Ti₅Se₄(101) surface (I4/m), 9.7 Å slab by DFT-PBEsol → E_surf 1.57 J/m^2
Ga₂Ni₂Ba(100) surface (I4/mmm), 8.3 Å slab by r2SCAN+rVV10 → E_surf 1.06 J/m^2
Al₂Sr₃Ge₄(110) surface (C2/m), 7.9 Å slab by DFT-PBEsol → E_surf 0.83 J/m^2
MoTaN₂(112̄0) surface (P3̄m1), 7.2 Å slab by MACE-MPA-0 (machine-learned potential) → E_surf 1.99 J/m^2